Calculated properties

tetragonal H2Mg2Te in I4/mmm | PET-MAD-S 1.6 (machine-learned potential) | elastic stiffness c44: 14.44 GPa | Poisson's ratio from the Hill-averaged bulk and shear moduli: 0.307 | longitudinal sound speed in the polycrystalline material: 4.766 km/s | transverse wave speed c_T in a polycrystalline solid: 2.517 km/s | Debye temperature Θ_D from the average sound velocity: 341.5 K